DFT results

| formula | case | method | remark | ¹¹⁵In quadrupolar coupling constant C_Q [MHz] |
|---|---|---|---|---|
| a-InGaZnO₄ cooled at a rate of 270 × 10¹² K/s | In atom (bonded to 5 O; 3.98 Å from the defect) at an O vacancy holding one H (charge +1; as H on metal; the missing O was bonded to 2 In and 1 Zn; nearest metals Zn at 1.9 Å, In at 2.1 Å, In at 2.3 Å, Ga at 3.2 Å and Ga at 3.3 Å) | LAK on r2SCAN geometries | such values missed their lab check, which had only other elements; a learned potential made the glass | 190 |
| non-crystalline In–Ga–Zn oxide with [In]:[Ga]:[Zn] = 10:1:1 | In atom (bonded to 5 O at 2.08 to 2.19 Å) (the lower in coupling of 2 such), defect-free, melt-quenched sample 4 | r2SCAN with semicore states | such values missed their lab check, which had only other elements; a learned potential made the glass; the sign means little, as η is near 1 | 224 |
| non-crystalline In–Ga–Zn oxide with [In]:[Ga]:[Zn] = 5:1:3 | In atom (bonded to 6 O at 2.11 to 2.34 Å), defect-free, melt-quenched sample 4 | LAK on r2SCAN geometries | such values missed their lab check, which had only other elements; a learned potential made the glass | -180 |
| In₂O₃ with an amorphous structure | In atom (bonded to 7 O; 3.97 Å from the defect) at an O vacancy holding one H (charge +1; as H on metal; the missing O was bonded to 3 In; nearest metals In at 1.6 Å, In at 2.2 Å, In at 2.4 Å, In at 3.1 Å and In at 3.8 Å) | HSE06 on r2SCAN geometries | such values missed their lab check, which had only other elements; a learned potential made the glass; includes a lasting rearrangement of the glass | 234 |